DFT results

formula & symmetry & system & theory & remark & result & measured \\
\hline
TaWMo3N5 & P3m1 & - & DFT (PBEsol) & - & N(E) within ~0.2 eV of E$_F$ 0.433 states/eV per atom & - \\
selenium (Se) & Pm$\bar{3}$m & - & rev-vdW-DF2 & - & bulk modulus B$_0$ 74 GPa & Se (phase not stated): bulk modulus = 9.1 GPa (298 K, isothermal) \\
cubic caesium calcium bromide & - & at 3 GPa & CHGNet 0.3.0 (machine-learned potential) & - & volume per atom 34.3 Å3/atom & - \\
AuS & P63mc & - & SCAN & - & N(E) within ~0.2 eV of E$_F$ 0.623 states/eV per atom; ⟨v$_F$⟩ 5.050 10⁵ m/s & - \\
chalcopyrite copper aluminum telluride & - & - & WC & doubtful: it includes the strain energy of another functional's geometry & E$_f$ -0.28 eV per atom & - \\
CaHfRu$_4$Ge$_4$ & C2/m & - & DFT (PBEsol) & doubtful: it includes the strain energy of another functional's geometry & E$_f$ -0.42 eV per atom & - \\
Zr$_2$NbCN$_2$ & Pm & - & DFT (r2SCAN) & - & computed E$_g$ 0.00 eV & - \\
BeGeCTe & I2$_1$2$_1$2$_1$ & - & DFT (r2SCAN) & - & cell parameter a 4.956 Å; b 5.011 Å; c-axis lattice parameter 10.86 Å; crystal density 5.448 g/cm³; average nearest-neighbor distance 2.090 Å; minimum distance from Te to its nearest neighbors 2.536 Å & - \\
VMn$_2$Sn & Fm$\bar{3}$m & - & DFT (r2SCAN) & doubtful & total magnetic moment per atom 1.19 Bohr magnetons per atom & - \\
YScSi2O7 & C2 & +2% biaxial strain in the (010) plane & DFT (PBEsol) & - & volume per atom 12.3 Å3/atom & - \\
SrRu$_2$TiO$_6$ & P4/mmm & - & CHGNet 0.3.0 (machine-learned potential) & - & elastic stiffness coefficient c$_{11}$ 344.0 GPa; elastic stiffness coefficient c$_{12}$ 146.3 GPa; elastic stiffness coefficient c$_{13}$ 159.5 GPa; elastic stiffness coefficient c$_{33}$ 480.2 GPa; elastic stiffness coefficient c$_{44}$ -72.72 GPa & - \\
TiVCN & P3m1 & - & PET-OMat-S (machine-learned potential) & - & elastic stiffness coefficient c$_{44}$ 115.2 GPa; Hill-averaged Poisson ratio 0.250; longitudinal sound velocity v$_l$ (polycrystalline) 9.535 km s⁻¹; polycrystalline transverse sound velocity 5.508 km s⁻¹; Debye temperature from elastic constants 858.6 K & - \\